| crystal | symmetry | functional | result |
|---|---|---|---|
| CaFeO7P2 | P-1 | r2SCAN+U | m*_DOS (electrons) 26 m₀; conduction-band effective DOS at room temperature 3.3e+21 cm⁻³; separation between the lowest conduction band and the next one of the same spin 0.05 eV; hole DOS effective mass 20 m₀; Nv at room temperature 2.2e+21 cm⁻³; energy separation to the next valence band of the same spin 0.18 eV |
| CuRb2Se4Ta | Fddd | r2SCAN+rVV10 | m*_DOS (electrons) 4.1 m₀; conduction-band effective DOS at room temperature 2.1e+20 cm⁻³; E_CB2 − E_CB1 0.00 eV; hole effective mass mp* 2.2 m₀; hole DOS effective mass 6.1 m₀; Nv at room temperature 3.8e+20 cm⁻³ |
| thallium(I) nitrate-II | P3_1 | r²SCAN | m*_DOS (electrons) 5.4 m₀; conduction-band effective DOS at room temperature 3.1e+20 cm⁻³; E_CB2 − E_CB1 0.00 eV; hole effective mass mp* 17 m₀; hole DOS effective mass 17 m₀; Nv at room temperature 1.7e+21 cm⁻³ |
| Na2PaS4Sr | I-4m2 | r2SCAN+rVV10 | m*_DOS (electrons) 0.92 m₀; conduction-band effective DOS at room temperature 2.2e+19 cm⁻³; separation between the lowest conduction band and the next one of the same spin 0.18 eV; hole DOS effective mass 27 m₀; Nv at room temperature 3.5e+21 cm⁻³; energy separation to the next valence band of the same spin 1.91 eV |